Simulation summary

HAlTeO5 (C2/c, monoclinic) was studied in PBEsol, where its average volume per atom equals 11.6 Å³ per atom.
Within r²SCAN, CaCrBr6 (R-3) is found to have an average volume per atom of 28.8 Å³ per atom.
Within r²SCAN, Cs2InCrCl6 (Fm-3m, cubic) (remark: not the ground state) is found to have an average volume per atom of 30.3 Å³ per atom.
TaMo2Te6 (P-6m2) was studied in r²SCAN+rVV10, where its average volume per atom equals 27.2 Å³ per atom.